Calculated properties

Q: What does r2SCAN give for Na2Zn2TeO6 in No. 12?
A: The calculated band gap is 2.69 eV.

Task: estimate the r²SCAN+rVV10 result for NbAsSe3 in Pnma.
Answer: calculated band gap 0.00 eV

Q: What does HSE06 give for ordered CuI0.5Cl1.5 in No. 6?
A: The calculated band gap is 1.39 eV.

Q: What does HSE06 give for GdTeAt in Pmmn?
A: The calculated band gap is 2.03 eV.

Task: estimate the r2SCAN result for La8RuIn3 in No. 186.
Answer: calculated band gap 0.00 eV

Task: estimate the HSE06 result for C9H10EuN3O9 in P-1.
Answer: calculated band gap 2.42 eV

Q: What does r2SCAN give for Cu8Zn2Si in No. 12?
A: The calculated band gap is 0.00 eV.

Q: What does HSE06 give for K2ZnSb(SH)S3 in No. 2?
A: The calculated band gap is 3.69 eV.